DFT results

## Ca3Ga2N4 (space group C2/c)
HSE results
theoretical energy band gap: 3.18 eV

## Cs2Zn3O4 (space group C2/c)
HSE results
theoretical energy band gap: 3.46 eV

## Na4V2O7 (space group P212121)
HSE results
theoretical energy band gap: 5.35 eV

## PtGaSi (space group P4/nmm)
r²SCAN results
theoretical energy band gap: 0.00 eV

## Li2ZnHfO4 (space group P2/c)
HSE results
theoretical energy band gap: 6.03 eV

## PbCdTeO6 (space group P-31c)
HSE results
theoretical energy band gap: 0.69 eV

## CsAlS2 (space group C2/c)
HSE results
theoretical energy band gap: 4.68 eV

## zinc-blende BePo
HSE results
theoretical energy band gap: 2.24 eV

## Tl2U2O7 (space group Imma)
r²SCAN results
theoretical energy band gap: 1.90 eV

## HgTh(AsO4)2 (space group I-4), start: r²SCAN
GW (G0W0@r2SCAN) results
theoretical energy band gap: 4.29 eV

## Cs2EuBr4 (space group I4/mmm)
r2SCAN+rVV10 results
theoretical energy band gap: 1.05 eV

## InSbO4 (space group P21212)
optB86b-vdW results
theoretical energy band gap: 0.85 eV

## calcite-type ScBO3
HSE results
theoretical energy band gap: 6.30 eV

## cubic perovskite KMgF3
GW (G0W0@r2SCAN) results
theoretical energy band gap: 12.42 eV

## Pd3In3Ga4 (space group Im-3m)
r2SCAN+rVV10 results
theoretical energy band gap: 0.00 eV

## TlBiO2(NO3)2 (space group P-1)
HSE results
theoretical energy band gap: 2.91 eV